Calculated properties

At the DFT (PBEsol) level, HfNi₆Sn intermetallic (P4/mmm, #123) shows a bulk modulus B of 196 GPa.

At the PET-OMat-S (machine-learned potential) level, TiV2TaSi4 (Pmm2) shows a bulk modulus B of 159 GPa.

At the DFT (PBEsol) level, MgSiPSb (Cc, #9) shows a bulk modulus B of 59 GPa.

According to DFT (PBEsol), Ti2MoAl (P4/mmm) has a bulk modulus B of 146 GPa.

According to PET-OMat-S (machine-learned potential), cesium sodium magnesium antimonide (CsNaMg₂Sb₂) (P4mm, #99) has a bulk modulus B of 15 GPa.

According to DFT-LDA, NbPd₂Al intermetallic (P4/mmm, #123) has a bulk modulus B of 209 GPa.

At the DFT (PBEsol) level, In₄AlP₄As (Imm2, #44) shows a bulk modulus B of 68 GPa.

At the DFT (PBEsol) level, Ca2HgNSb (P4/mmm) shows a bulk modulus B of 67 GPa.

According to MACE-MPA-0 (machine-learned potential), In3AlS6 (R3) has a bulk modulus B of 78 GPa.

At the HISS level, RbCd₂BO₃Cl₂ (R32, #155) shows a bulk modulus B of 25 GPa.

According to PET-OMAD-S (machine-learned potential), Zn₂InPN₄ (I4̄, #82) has a bulk modulus B of 170 GPa.

According to DFT (PBEsol), Cu2HgSiSTe3 (Cm) has a bulk modulus B of 60 GPa.

At the SevenNet-l3i5 (machine-learned potential) level, Nb₄B₂SnAs (P6̄m2, #187) shows a bulk modulus B of 141 GPa.

According to DFT (PBEsol), Hf₂PdCu₂ intermetallic (I4/mmm, #139) has a bulk modulus B of 154 GPa.

At the DFT (PBEsol) level, copper silver aluminum sulfide (Cu₂AgAl₃S₆) (C2, #5) shows a bulk modulus B of 86 GPa.

According to HSE06 hybrid DFT, Sc₃ZnAl₂ intermetallic (P4/mmm, #123) has a bulk modulus B of 81 GPa.

According to HSE06 hybrid DFT, Y2Si3 (Imm2) has a bulk modulus B of 83 GPa.

At the PET-MAD-S 1.6 (machine-learned potential) level, MgHg2Zn2Se5 (I-4m2) shows a bulk modulus B of 52 GPa.

According to DFT (PBEsol), Ag2GaAlS4 (I-4) has a bulk modulus B of 74 GPa.

According to DFT (PBEsol), Nb₂AsP (Pc, #7) has a bulk modulus B of 189 GPa.

According to DFT (PBEsol), cesium sodium antimonide (CsNa₂Sb) (Fm3̄m, #225) has a bulk modulus B of 19 GPa.

At the DFT (PBEsol) level, Ga₂BAs₃ (P3m1, #156) shows a bulk modulus B of 82 GPa.

According to HSE06 hybrid DFT, BaScSn intermetallic (P4/nmm, #129) has a bulk modulus B of 34 GPa.

According to DFT (PBEsol), Mg₂AuAg intermetallic (I4̄m2, #119) has a bulk modulus B of 86 GPa.